With QSGW, we obtain for elemental chlorine (P2_1/c) (under an applied pressure of 3 GPa) a calculated band gap E_g of 5.49 eV.
With PET-OMat-S (machine-learned potential), we obtain for AgGeBi (P3m1) (constrained to the AuGeBi lattice) (remark: doubtful: it relaxed to a cell whose proportions differ from the given one's by over 8%; without LO-TO splitting) a top zone-centre optical mode of 156 cm^-1.
With DFT-LDA, we obtain for Co2Ni3Ru3 (Immm) an electronic density of states near the Fermi level (within about 0.4 eV) of 1.507 states/eV per atom, an electron spin polarization in an energy window around E_F of -5.52 % and a maximum site-projected spin moment of 1.017 μ_B.
With optB88-vdW+SOC, we obtain for VRuAuZn (F-43m) an electronic density of states near the Fermi level (within about 0.2 eV) of 1.149 states/eV per atom, a maximum site-projected spin moment of 1.109 μ_B and a maximum absolute local orbital moment of 0.023 μ_B.
Calculations on KNa2Sb (Fm-3m) (ε_biax = -0.8% in the (001) plane) with DFT (PBEsol) yield an energy relative to the unstrained structure of 0.525 meV atom⁻¹ and a mean in-plane stress (negative in compression) of -0.287 GPa.
Calculations on LuInB2O6 (R-3) with MS1 yield an orientationally averaged effective hole mass (harmonic average) of 1.509 m_e and a ΔH_mix relative to LuBO3 (R-3c) and InBO3 (R-3c) of -0.462 meV atom⁻¹.
Calculations on TiMoTe4 (Pmmn) (constrained to the ZrMoTe4 lattice) with r2SCAN+rVV10 (remark: without LO-TO splitting) yield a top zone-centre optical mode of 270 cm^-1.
With HISS, we obtain for dirubidium manganese tetrachloride (I4/mmm) a maximum site-projected spin moment of 4.624 μ_B. Experiment gives it an ordered moment of 4.4 μB (tetragonal, for Mn, 4.2 K).
Calculations on AuGa5Te8 (P-42m) with HSE06 hybrid DFT yield a calculated minimum direct energy gap of 0.961 eV.
Calculations on ScGa2AlN4 (Amm2) (uniaxially strained by +0.75% along [100]) with WC yield a mean atomic volume of 12.1 Å³ per atom.
With HSE06 hybrid DFT, we obtain for InAlPAs (Pmm2) (+1.5% uniaxial strain along [001], other dimensions held) a calculated minimum direct energy gap of 1.549 eV, an energy relative to the unstrained structure of 1.780 meV atom⁻¹ and a uniaxial tensile stress (negative in compression) of 1.565 GPa.
With HSE06 hybrid DFT, we obtain for wurtzite aluminium nitride (ε_biax = -3.6% in the (10-10) plane) a calculated minimum direct energy gap of 5.876 eV. Measurements on unstrained AlN (wurtzite, P63mc) find a band gap of 6.02 eV (298 K).